Calculated properties

Formula, Space group, Case, Functional, Remark, Work function [eV]
TiAuAl (110), F-43m, film thickness 12.8 Å, WC, -, 4.11
La2Y3, R-3m, "(11-20) surface, 5.4 Å film", HSE06, -, 2.80
HfZrAg (110), P4/mmm, film thickness 9.0 Å, LDA, -, 3.48
Sc4PtCu2Al, R-3m, "(11-20) surface, 4.6 Å film", PBEsol, -, 3.44
CoCuInBi (010), Pmc21, film thickness 16.4 Å, HSE06, -, 4.32
FeNiCu2, P4mm, "(110) surface, 5.3 Å film", r2SCAN, -, 4.64
Co2NiSi3, -, "(11-20) thin film, ~8 Å thick ({110} of the parent cubic lattice), outermost Co replaced by Ir", HSE06, -, 4.81
rock-salt yttrium monosulfide (001), -, film thickness 8.2 Å, PBEsol, doubtful, 2.37
Ag8Ge (100), I4/mmm, film thickness 8.6 Å, LDA, -, 4.72
Heusler ScAu2Al (110), -, film thickness 11.5 Å, MS-B86bl, -, 3.89
Mn2Ga2Sn, -, "(0001) thin film, thickness ≈ 15 Å, indices referred to the ordered cell, Al substituted for the outermost Ga", vdW-DF2, -, 4.60
ScAu2Zn2Ga (11-20), P-3m1, film thickness 6.7 Å, HSE06, -, 4.28
YZn2Ga2, P4/nmm, "(100) surface, 8.1 Å film", HSE06, -, 4.15
CaAg2In (10-10), P63/mmc, film thickness 4.1 Å, r2SCAN, doubtful, 3.22
La3Cu (100), Pnma, film thickness 3.5 Å, HSE06, -, 2.67
La3ZnN, -, "(11-20) thin film, around 11 Å in thickness, indices relative to the ordered structure's axes", HSE06, -, 2.12
Sr6SiSn2 (10-10), P-62m, film thickness 14.9 Å, HSE06, -, 2.30
Pd2AuGa2, P4/mbm, "(100) surface, 10.7 Å film", HSE06, -, 4.84
Ag2Te3 (010), Immm, film thickness 8.7 Å, r2SCAN, -, 3.90
Ca3CuIn3Si2 (10-10), P-62m, film thickness 12.5 Å, r2SCAN, -, 3.13
Au2Ga5, -, "(001) thin film, thickness ≈ 10 Å, indices referred to the ordered cell, Cu substituted for the outermost Au", r2SCAN, -, 4.26
SrLa4Pt4, -, "(100) thin film, thickness ≈ 10 Å, indices referred to the ordered cell, Sc substituted for the outermost La", HSE06, -, 3.16
Ni5Al3, Pbam, "(100) surface, 9.9 Å film", r²SCAN+rVV10, -, 4.50
Ta3TiC4, -, "(11-20) thin film, approx. thickness: 8 Å, orientation: {110} (parent cubic basis)", EV93, -, 3.35